1. bare Cu(111) vs. β-Si3N4(0001) (6.0 nm⁻² OH, 6.0 nm⁻² NH), initial uptake of HfCl4 after the inhibitor pyridine (100 Pa; a layer with a one-molecule gap in each cell wherever it stays), precursor at 10 Pa: transition-state theory on r²SCAN+rVV10 (no better than guessing on published processes) (remark: this method missed its lab check on sticking probabilities; first steps on ideal surfaces, not a film's selectivity; the limits are for a further step that takes 1 s or no time; the slab has a lower form; this approach missed its lab check on selectivity; uptake on Cu(111) is rough; uptake on hydroxylated Si3N4 may be too low) lower bound on log10 of the Cu(111):hydroxylated Si3N4 uptake-rate ratio at 150 °C -7.9, lower bound on log10 of the Cu(111):hydroxylated Si3N4 uptake-rate ratio at 250 °C -9.4, lower bound on log10 of the Cu(111):hydroxylated Si3N4 uptake-rate ratio at 350 °C -0.9, upper limit of log10 of the uptake rate on Cu(111) over that on hydroxylated Si3N4 at 150 °C 6.8, upper limit of log10 of the uptake rate on Cu(111) over that on hydroxylated Si3N4 at 250 °C 6.5, upper limit of log10 of the uptake rate on Cu(111) over that on hydroxylated Si3N4 at 350 °C 6.2